Computed values

* Ga-Zn-O in the amorphous phase (Ga:Zn at. ratio 5:1), Ga atom (neighbours O at 1.79, 1.79, 1.88 and 1.95 Å; nearest metal Ga at 2.62 Å; 2.44 Å from the defect) at an O vacancy (charge +2; the missing O was bonded to 2 Ga and 1 Zn; nearest metals Zn at 2.1 Å, Ga at 2.4 Å, Ga at 2.6 Å, Ga at 2.9 Å and Ga at 3.2 Å): r2SCAN ΔSCF (remark: not checked against measurements; a learned potential made the glass; without the cell's charged background, about 0.2 eV higher per unit of positive charge) core-level Ga 2p binding-energy shift (relative to its element's mean in the defect-free film) 0.62 eV
* a-In–Ga–Zn–O with cation ratio In:Ga:Zn = 1:4:1, Ga atom (neighbours O at 1.81, 1.85 and 1.86 Å; H at 1.62 Å; nearest metal Ga at 2.95 Å; 1.62 Å from the defect) at an O vacancy holding two H (charge 0; as two H on metals; the missing O was bonded to 3 Ga and 1 Zn; nearest metals Ga at 1.7 Å, Ga at 2.0 Å, Ga at 2.4 Å, Zn at 2.7 Å and Ga at 3.5 Å): LAK ΔSCF on r2SCAN geometries (remark: not checked against measurements; a learned potential made the glass) core-level Ga 2p binding-energy shift (relative to its element's mean in the defect-free film) -0.05 eV
* Ga-Zn-O in the amorphous phase (Ga:Zn at. ratio 1:1), Ga atom (with a share of the trapped electrons; neighbours O at 1.82 and 1.89 Å; nearest metal Ga at 2.43 Å; 1.2 Å from the defect) at an O vacancy (charge 0; the missing O was bonded to 2 Ga and 1 Zn; nearest metals Ga at 1.2 Å, Ga at 1.7 Å, Zn at 2.7 Å, Ga at 3.1 Å and Zn at 3.3 Å): r2SCAN ΔSCF (remark: not checked against measurements; a learned potential made the glass) core-level Ga 2p binding-energy shift (relative to its element's mean in the defect-free film) 0.14 eV
* amorphous Ga2O3, Ga atom (with a share of the trapped electrons; neighbours O at 1.85, 1.89 and 1.97 Å; nearest metal Ga at 2.44 Å; 5.19 Å from the defect) at interstitial H (charge -1; as a hydroxyl; nearest metals Ga at 2.4 Å, Ga at 2.5 Å, Ga at 2.6 Å, Ga at 2.6 Å and Ga at 2.9 Å): HSE06 ΔSCF on r2SCAN geometries (remark: not checked against measurements; a learned potential made the glass; metals trap two of the electrons; includes a lasting rearrangement of the glass; without the cell's charged background, about 0.2 eV higher per unit of positive charge) core-level Ga 2p binding-energy shift (relative to its element's mean in the defect-free film) 0.24 eV